Calculated properties

* ordered Al₀.₂₅In₀.₇₅Te (I422, No. 97): optB86b-vdW (remark: doubtful: it includes the strain energy of another functional's geometry) mixing energy relative to InTe and AlTe in the I4/mcm structure 88.52 meV atom⁻¹
* ordered Al₀.₇₅In₀.₂₅Te (I4̄2m, No. 121): PET-OMat-S (machine-learned potential) (remark: doubtful: the cell and its end members may not have kept one structure) mixing energy relative to InTe and AlTe in the I4/mcm structure 89.95 meV atom⁻¹